monoclinic AsBiO3 in Cc, (11-1)-oriented surface by r²SCAN -> γ_surf 0.5 J/m²
trigonal GaNaTe2 in P3m1 by r2SCAN+rVV10 -> shear elastic modulus 7 GPa, E-modulus 19 GPa
rhombohedral Mg3N3OTa in R3m by r²SCAN (remark: without LO-TO splitting) -> highest phonon wavenumber at q = 0 (without LO–TO splitting) 648 cm⁻¹
monoclinic O4SnZr in P2/c by HSE06 -> computed minimum direct band gap 5.42 eV, computed Eg (with SOC) 5.25 eV